DFT results

When an ordered monolayer of C6H6O (R-OH → RO* + ½ H2, R = phenyl) on bare Ag(111) (3.47 molecules per nm², 1 per cell) is calculated with optB88-vdW on rev-vdW-DF2 geometries (remark: this kind of calculation missed its lab check; such changes were mostly too negative; noisy by about 0.05 eV), the change in work function on coating is -0.02 eV.
We ran rev-vdW-DF2 on an ordered monolayer of the thiol C7H8S (R-SH → RS* + H*, R = benzyl, H* on a surface anion) on bare anatase TiO2(101) slab (coverage 3.45 molecules nm⁻², 2 per surface cell) (remark: this kind of calculation missed its lab check; such changes were mostly too negative; protons moved, so the layer isn't quite the equation's product) and found that its change in work function on coating (the step in the vacuum level, with no band bending) is -1.49 eV.
When an ordered monolayer of the phosphonic acid C11H26NO3P (R-PO(OH)2 → RPO3H* + ½ H2, R = 11-aminoundecyl) on pristine (100) face of TiN (coverage 4.48 molecules nm⁻², 2 per surface cell) is calculated with rev-vdW-DF2 (remark: this kind of calculation missed its lab check; such changes were mostly too negative), the change in work function on coating is 0.27 eV.
When an ordered monolayer of the carboxylic acid C11H5F17O2 (R-COOH → RCOO* + H*, R = 1H,1H,2H,2H-perfluorodecyl, H* on a surface anion) on pristine (100) face of MgO (coverage 3.25 molecules nm⁻², 2 per surface cell) is calculated with BEEF-vdW on rev-vdW-DF2 geometries (remark: this kind of calculation missed its lab check; such changes were mostly too negative), the change in work function on coating (the step in the vacuum level, with no band bending) is 2.52 eV.
When an ordered monolayer of the carboxylic acid C5H10O2 (R-COOH → RCOO* + H*, R = butyl, H* on a surface anion) on uncoated rutile-phase GeO2(110) (coverage 2.8 molecules nm⁻², 1 per surface cell) is calculated with r²SCAN+rVV10 on rev-vdW-DF2 geometries (remark: this kind of calculation missed its lab check; sensitive to the slab's thickness; such changes were mostly too negative), the change in work function on coating (the step in the vacuum level, with no band bending) is -2.53 eV.
When an ordered monolayer of the carboxylic acid C7H6O2 (R-COOH → RCOO* + ½ H2, R = phenyl) on pristine (100) face of ZrN (coverage 3.82 molecules nm⁻², 2 per surface cell) is calculated with r²SCAN+rVV10 on rev-vdW-DF2 geometries (remark: this kind of calculation missed its lab check; such changes were mostly too negative), the change in work function on coating is 0.06 eV.
When an ordered monolayer of the carboxylic acid C13H10O2 (R-COOH → RCOO* + H*, R = biphenyl-4-yl, H* on a surface anion) on pristine (10-10) face of GaN (coverage 2.43 molecules nm⁻², 2 per surface cell) is calculated with BEEF-vdW on rev-vdW-DF2 geometries (remark: this kind of calculation missed its lab check; such changes were mostly too negative), the change in work function on coating (the step in the vacuum level, with no band bending) is -1.15 eV.
When an ordered monolayer of the phosphonic acid C6H7O3P (R-PO(OH)2 → RPO3H* + ½ H2, R = phenyl) on adsorbate-free Pd(111) surface (coverage 4.36 molecules nm⁻², 2 per surface cell) is calculated with BEEF-vdW on rev-vdW-DF2 geometries (remark: this kind of calculation missed its lab check; r2SCAN+rVV10's magnetism here may be an artefact; such changes were mostly too negative; without spin, though the layer may be magnetic), the change in work function on coating is -1.57 eV.
We ran r²SCAN+rVV10 on rev-vdW-DF2 geometries on an ordered monolayer of the aminosilane C10H12F5NSi (O-H* + R-SiMe2(NMe2) → O-SiMe2R* + HNMe2, R = pentafluorophenyl) on hydroxylated α-Al2O3(0001) slab with 15.3 bridging OH per nm² of surface (coverage 3.41 molecules nm⁻², 2 per surface cell) (remark: this kind of calculation missed its lab check; such changes were mostly too negative; includes a rearrangement of the surface) and found that its change in work function on coating (the step in the vacuum level, with no band bending) is 2.86 eV.
We ran r²SCAN+rVV10 on rev-vdW-DF2 geometries on an ordered monolayer of the amine C12H27N (R-NH2 → RNH2*, R = dodecyl) on adsorbate-free Ti(0001) surface (coverage 4.49 molecules nm⁻², 1 per surface cell) (remark: this kind of calculation missed its lab check; r2SCAN+rVV10's magnetism here may be an artefact; such changes were mostly too negative; without spin, though the layer may be magnetic) and found that its change in work function on coating is -2.90 eV.
We ran rev-vdW-DF2 on an ordered monolayer of the carboxylic acid C7H6O2 (R-COOH → RCOO* + ½ H2, R = phenyl) on bare Nb(110) (5.21 molecules per nm², 2 per cell) (remark: this kind of calculation missed its lab check; such changes were mostly too negative; a carboxylate has bent over, and binds through its carbon too) and found that its change in work function on coating is -1.06 eV.
When an ordered monolayer of the aminosilane C22H49NSi (O-H* + R-SiMe2(NMe2) → O-SiMe2R* + HNMe2, R = octadecyl) on Si(111), with one OH on each top Si atom (coverage 2.23 molecules nm⁻², 2 per surface cell) is calculated with BEEF-vdW on rev-vdW-DF2 geometries (remark: this kind of calculation missed its lab check; such changes were mostly too negative), the change in work function on coating (the step in the vacuum level, with no band bending) is -0.33 eV.
When an ordered monolayer of the amine C6H7N (R-NH2 → RNH2*, R = phenyl) on adsorbate-free Rh(111) surface (coverage 4.02 molecules nm⁻², 2 per surface cell) is calculated with BEEF-vdW on rev-vdW-DF2 geometries (remark: this kind of calculation missed its lab check; such changes were mostly too negative), the change in work function on coating is -2.35 eV.
When an ordered monolayer of the alkyne C10H18 (Ge-H* + R-C≡CH → Ge-CH=CHR*, R = octyl) on Ge(111), with one H on each top Ge atom (4.81 molecules per nm², 2 per cell) is calculated with rev-vdW-DF2 (remark: this kind of calculation missed its lab check; such changes were mostly too negative), the change in work function on coating (the step in the vacuum level, with no band bending) is -1.07 eV.
When an ordered monolayer of the carboxylic acid C7H5F9O2 (R-COOH → RCOO* + H*, R = 1H,1H,2H,2H-perfluorohexyl, H* on a surface anion) on unmodified HfO2(001) in the monoclinic phase (coverage 1.9 molecules nm⁻², 1 per surface cell) is calculated with optB88-vdW on rev-vdW-DF2 geometries (remark: this kind of calculation missed its lab check; such changes were mostly too negative; the surface may rebuild to a lower form; includes a rearrangement of the surface), the change in work function on coating (the step in the vacuum level, with no band bending) is -0.24 eV.
When an ordered monolayer of the thiol C11H22S (R-SH → RS* + ½ H2, R = undec-10-enyl) on bare Ni(111) (5.5 molecules per nm², 2 per cell) is calculated with BEEF-vdW on rev-vdW-DF2 geometries (remark: this kind of calculation missed its lab check; such changes were mostly too negative), the change in work function on coating is -1.25 eV.